First-principles data

Compound	Space group	System	Theory	Remark	Result
Ti2Co3Al intermetallic	#65	-	DFT-r2SCAN	-	net spin moment 0.3 μ_B/atom
SrCaF2	R-3m	O substituting for F, 25% O	DFT-HSE06	doubtful: the average over energy may be far from the value at the Fermi level itself, and can even change the other way	average DOS within approximately ±0.4 eV of the Fermi level 0.205 states/eV per atom
zirconium nitride (Zr4N)	-	(110) film, around 11 angstroms thick, outermost zirconium swapped out for hafnium	DFT-r2SCAN	-	average DOS within approximately ±0.2 eV of the Fermi level 0.894 states/eV per atom
indium gallium arsenide (InGa2As3)	#25	neutral arsenic on the indium site (AsIn), calculated in a cell of 24 atoms	DFT (LDA)	-	total spin moment per cell 0.000 Bohr magnetons; maximum site-projected spin moment 0.000 Bohr magnetons
CaCuSb	P63/mmc	(11-20) surface, 8.8 Å film	DFT-PBEsol	-	electron affinity χ 3.2 eV
Mg4La2PtAg	Amm2	-	vdW-DF2	doubtful: it includes the strain energy of another functional's geometry	heat of formation -0.5 eV per atom
Zr3CoAl3Sn2 intermetallic	#189	(10-10) face, 18.1 Å thick film	HSEsol	-	work function Φ 3.8 eV
Ag2TeO3	#14	-	MS1	-	calculated minimum direct band gap 1.980 eV